Task: estimate the PBEsol result for Ba1 Ca4 Sr8 (space group I4/m).
Answer: elastic constant C33 16.86 GPa, elastic constant C44 12.03 GPa, Poisson's ratio (Hill average) 0.293, longitudinal speed of sound in a polycrystal 2.912 km/s, transverse speed of sound in a polycrystal 1.575 km/s and elastic Debye temperature 143.2 K